Simulation summary

WC run on altaite (PbTe), (110)-oriented surface, 11.6 Å film finished: electron affinity (EA) = 4.34 eV [experimental value: PbTe (Fm-3m): electron affinity 4.7 eV]
SevenNet-0+D3(BJ) (machine-learned potential) run on (0001) alpha-quartz SiO₂ surface [P3₁21, #152], 12.9 Å film finished: surface energy = 2.42 J m-2 [experimental value: SiO2 (quartz, P3121): mean surface energy 0.78 J/m² (powder)]